First-principles data

formula & symmetry & functional & largest screened d-shell local moment in the paramagnetic phase [Bohr magnetons] & largest instantaneous d-shell moment m$_{inst}$ [Bohr magnetons] & quasiparticle mass enhancement factor m*/m$_{b}$ \\
\hline
Fe$_{2}$NiIrGe$_{8}$ & Immm & PBEsol+DMFT & 0.520 & 1.696 & 1.592 \\
Nb$_{3}$B$_{2}$ & P4/mbm & PBEsol+DMFT & 0.054 & 1.694 & 1.067 \\